{"formula": "cubic Al₃BeFe₂", "sg": "#227", "xc": "DFT-r2SCAN", "bulk modulus B [GPa]": 120}
{"formula": "rhombohedral As₃Au₃CaNa₂", "sg": "#167", "xc": "DFT-r2SCAN", "bulk modulus B [GPa]": 53}
{"formula": "cubic AsCs₃Se₃", "sg": "#198", "xc": "r2SCAN+rVV10", "bulk modulus B [GPa]": 13}
{"formula": "orthorhombic Cr₂Lu₂O₁₂W", "sg": "#70", "xc": "DFT-r2SCAN", "bulk modulus B [GPa]": 77}
{"formula": "monoclinic AgHg₂InSe₄", "sg": "#8", "xc": "r2SCAN+rVV10", "bulk modulus B [GPa]": 45}
{"formula": "orthorhombic In₂TiO₅ (indium titanate)", "sg": "#62", "xc": "r2SCAN+rVV10", "bulk modulus B [GPa]": 158}
{"formula": "triclinic Ge₂Li₃S₈Y₇", "sg": "#2", "xc": "DFT-r2SCAN", "bulk modulus B [GPa]": 62}
{"formula": "tetragonal Ge₃HfZr₄", "sg": "#140", "xc": "DFT-PBEsol", "bulk modulus B [GPa]": 134}
{"formula": "CdSiAsP", "sg": "I212121", "xc": "r2SCAN+rVV10", "bulk modulus B [GPa]": 78}
{"formula": "rhombohedral AlB₂BiO₆", "sg": "#167", "xc": "DFT-r2SCAN", "bulk modulus B [GPa]": 171}
{"formula": "NiPt", "sg": "P2/m", "xc": "DFT-r2SCAN", "bulk modulus B [GPa]": 221}
{"formula": "tetragonal HfO₈Si₂Zr", "sg": "#119", "xc": "DFT-r2SCAN", "bulk modulus B [GPa]": 232}
{"formula": "K3Cu2Au11", "sg": "P21/m", "xc": "DFT-r2SCAN", "bulk modulus B [GPa]": 74}
{"formula": "rhombohedral Al₃₂Co₁₅Zr₁₂", "sg": "#160", "xc": "DFT-r2SCAN", "bulk modulus B [GPa]": 136}
{"formula": "orthorhombic Hf₅Si₃", "sg": "#62", "xc": "DFT-r2SCAN", "bulk modulus B [GPa]": 144}
{"formula": "CsZr12Si12Sb8Te4", "sg": "Fmmm", "xc": "r2SCAN+rVV10", "bulk modulus B [GPa]": 46}